Simulation summary

Crystal  Space group  Case  Functional  Remark  Result
cubic Nb-Mo compound Nb$_3$Mo  Fm-3m  -  DFT-PBEsol  -  density of states within about 0.4 eV of the Fermi level 1.069 states/eV per atom
trigonal indium gallium aluminum arsenide (InGaAlAs$_3$)  P3m1  -  WC  -  theoretical gap between filled and empty levels 0.082 eV
IrSn2  Fm-3m  Ni substituting for Sn, 1 in 16  DFT-r2SCAN  -  lattice constant a 6.324 Å; mean distance from the doped site to its 4 nearest neighbours 2.715 Å; change in volume per atom -1.781 %
In2AlGaMg2O8  Cm, no. 8  -  HSE06+BSE  -  reflectance at 589 nm 10.57 %; refractive index at 589 nm 1.963
tetragonal Rb$_2$TeO$_2$F$_4$  I4/m  substitutional strontium on the rubidium site, 1/8 substitution  GAM  -  substitution energy -1.12 eV
cubic RaTe (radium telluride)  Fm-3m  (001) face, 10.7 Å thin film  N12-SX  -  ionization energy 4.48 eV
tetragonal Mg-Au compound Mg$_5$Au$_3$ (100) surface  I4/mcm  10.6 Å thin film  r2SCAN+SOC  -  work function 3.96 eV
tetragonal Y-Mn-Pt compound YMnPt$_6$  P4/mmm  substitutional copper on the platinum site (next to 4 Mn and 8 Pt), 1/24 substitution  r2SCAN+rVV10  doubtful  net spin moment of the cell 18.62 μB